1. wurtzite cadmium selenide, B incorporated on the Se sublattice: DD-RSH-CAM (remark: spin-orbit coupling matters here, and is left out) (3+/0) level relative to the valence band maximum 1.26 eV, (3+/0) level's depth below the conduction band minimum 0.84 eV, acceptor ionization energy (0/1−) 1.55 eV, (0/1−) level's depth below the conduction band minimum 0.56 eV
2. aqueous cleavage of the Si-H bond of Si(SiH3)(NH2)(OH)-H (a cluster model of silicon with nitrogen) by HF, 3 added explicit waters, c(etchant) = 1 mol/L, along the associative path: LC-ωPBE-D3(BJ)/SMD//B3LYP-D4 (remark: this method missed its lab check) ΔG(separated reactants → reactant complex) at 25 °C 5.5 kJ mol⁻¹, Gibbs energy of the first transition state relative to the separated reactants (Si-F forms and Si-O forms, 25 °C) 47.7 kJ/mol, ΔG of the adduct intermediate with respect to the separate reactants at 25 °C 10.6 kJ mol⁻¹, G_rel of TS2 (Si-H scission, 3 H transfers, T = 25 °C, isolated reactants as zero) 57.7 kJ mol⁻¹, Gibbs free energy of the product complex relative to the separated reactants at 25 °C -121.0 kJ mol⁻¹
3. bare NiSi(010), in the setting Pnma, whose b is the shortest axis, Zr atom (bonded to 4 Cl, and to 2 Si and 3 Ni of the surface) of intact adsorbed ZrCl4, coverage 0.89 per nm²: r²SCAN+rVV10 (remark: the thin slab distorts; the surface is metastable, as it has a lower form; a bond of the surface opens) Δz above the uppermost heavy atom of the adsorbate-free surface 1.2 Å
4. underdense amorphous InGaZnO4 of density 5.53 g/cm³, Ga atom (bonded to 4 O at 1.80 to 1.90 Å) (the lower in coupling of 2 such), defect-free quenched configuration #1: HSE06 on r²SCAN geometries (remark: such values missed their lab check; a learned potential made the glass) ⁷¹Ga quadrupole coupling constant (C_Q) -23.8 MHz
5. gas-phase reaction Ru(CO)4(py) → Ru(CO)3(py) + CO, py: pyridine: PBE0-D3(BJ) (remark: this method missed its lab check) bond dissociation enthalpy at 298 K 122.8 kJ mol⁻¹, reaction entropy at a temperature of 298 K and a pressure of 1 bar 150 J/(mol K)
6. amorphous Ga2O3, Ga atom (bonded to 4 O; 3.65 Å from the defect) at interstitial H (charge +1; as a hydroxyl; nearest metals Ga at 2.4 Å, Ga at 2.5 Å, Ga at 3.0 Å, Ga at 3.3 Å and Ga at 3.4 Å): HSE06 on r²SCAN geometries (remark: such values missed their lab check; a learned potential made the glass) ⁷¹Ga quadrupole coupling constant (C_Q) 21.5 MHz
7. sapphire (aluminum oxide), C incorporated on the Al sublattice neighboring N incorporated on the O sublattice, charge -1, spin 1/2, about C1 symmetry, nucleus: O with 1 C at 1.44 Å and 3 Al at 1.94 to 2.13 Å, 1.44 Å from the atom with the most spin: r²SCAN on HSE06 geometries (remark: this charge is never the stable one; in a test radical the isotropic part was over 25% off the all-electron value) isotropic hyperfine interaction with the oxygen-17 nucleus -26.3 MHz, anisotropic part b of the ¹⁷O hyperfine interaction (A∥ = a_iso + 2b) -10.8 MHz
8. interstitial N2 in a-InGaZnO with In:Ga:Zn = 2:1:1, void-adjacent site where it sits as molecular N2 in charge state 0, neither N bonded to a metal, EF at the CBM, relative to N2 gas: DFT-r2SCAN (remark: a learned potential made the glass; not checked against measurements; without dispersion; one site in one model) E_f (q = 0) 1.15 eV
9. gaseous InMe2(NH2), name: amidodimethylindium: B2GP-PLYP-D3(BJ)//ωB97X-D3(BJ) (remark: not checked against measurements) vertical IP 8.74 eV, IP_ad 7.99 eV, adiabatic EA 0.17 eV, negative-ion vertical detachment energy 0.87 eV
10. SiC (polytype 3C, space group F-43m, dopant P, C-site dopant occupancy 3.7%, concentration 1.8×10²¹ cm⁻³), periodically doped with neutral impurities, r2SCAN cell parameters from before doping, excluding SOC: TASK on r²SCAN geometries (remark: the same calculation in HSE06 missed its lab check) optical effective mass for the same electron doping modeled by a rigid Fermi-level shift in the undoped host 0.356 mₑ, rigid-band unscreened plasma energy of the pristine host at equal electron density 2.63 eV
11. Cl adsorbed on the clean m-ZrO2(001) surface, 0.93 adsorbates per nm²: r²SCAN+rVV10 (remark: the surface is metastable, as it has a lower form; a bond of the surface opens) Q_Bader(adsorbate), net -0.71 e, adsorption-induced vacuum level shift 0.27 eV, unsigned net spin moment of the adsorbate by Hirshfeld population analysis 0.00 Bohr magnetons
12. pristine RuAl(110), C atom (in C2H6Si; bonded to 3 H and Si; one of 2 alike) of reacted SiMe3Cl (split into C2H6Si (on Ru), CH3 (on Ru) and Cl (on Al and Ru)), adsorbate coverage of 1.00 per nm²: r²SCAN ΔSCF on r²SCAN+rVV10 geometries (remark: its lab check passed, but had no case like this; other products may be lower) binding energy of the C 1s photoemission line (zero at the Fermi level, calibrated using one measured line) 283.48 eV
13. gas-phase reaction Al(CH2CHCH2)I2 → AlI + CH2CHCH2I: rev-vdW-DF2//PBE0-D3(BJ) (remark: the same calculation in ωB97M-V missed its lab check on main-group barriers; the saddle lies below the separated products; a bond opens before this saddle, over an unknown barrier) ΔH‡(298 K), single step 191.7 kJ mol⁻¹
14. the gas-phase dissociative ionization e⁻ + AlClI → AlCl + I⁺ + 2 e⁻: PBE0-D3(BJ)//ωB97X-D3(BJ) (remark: not checked against measurements) thermodynamic energy threshold E_thr at 0 K 12.12 eV
15. Al(iPr-amd)(CH3)2 adsorbed on Cu(111), iPr-amd: N,N'-diisopropylacetamidinate: r²SCAN+rVV10//rev-vdW-DF2 (remark: the same calculation in rev-vdW-DF2 missed its lab check on binding energies) ΔG_ads (harmonic approximation, 200 °C, 10 Pa) 0.20 eV, ΔG_ads (harmonic approximation, 300 °C, 10 Pa) 0.49 eV, ΔG_ads (harmonic approximation, 400 °C, 10 Pa) 0.78 eV
16. the reaction Ir(Cp)* → Ir* + (Cp)* on Ir(111) precovered with 5.8 O per nm², 1.03 nm² cell: RPBE//rev-vdW-DF2 (remark: this method puts whole depositions too far uphill) surface reaction energy ΔE, each adsorbate in its own cell 1.03 eV